Simulation summary

PBEsol gives trigonal ordered Sc0.5In0.5N (space group P3m1) (-2.4% strain applied along the [0001] axis) an average volume per atom of 14.4 Å³/atom.

r2SCAN gives monoclinic W6Si3C2N (space group P2) ((001) in-plane biaxial strain of +1%) an average volume per atom of 13.2 Å³/atom.

r2SCAN+D3(BJ) predicts that tetragonal Bi3Se3O2 (space group I4/mmm) has an average volume per atom of 22.6 Å³/atom.

SevenNet-l3i5 (machine-learned potential) gives monoclinic ordered Ga0.25In0.75N (space group C2/m) an average volume per atom of 12.3 Å³/atom.

N12 predicts that tetragonal Ni2TiZrSi2 (space group P-4m2) has an average volume per atom of 14.8 Å³/atom.

SevenNet-0 (machine-learned potential) predicts that cubic Zr2Y2S7 (space group Fd-3m) has an average volume per atom of 23.5 Å³/atom.

r2SCAN+rVV10 predicts that rhombohedral NbBiBa2O6 (space group R3) has an average volume per atom of 16.9 Å³/atom.

HSE06 predicts that NiAs-type barium oxide has an average volume per atom of 20.4 Å³/atom.